Formula & Symmetry & Theory & Remark & ΔE_mix vs. I4/mmm Si and I4/mmm Ge [meV per atom] \\
\hline
Si3Ge & Fmm2 & PBE0 & doubtful: it includes the strain energy of another functional's geometry & 17.96 \\
SiGe7 & Amm2 & PBE0 & doubtful: it includes the strain energy of another functional's geometry & 8.230 \\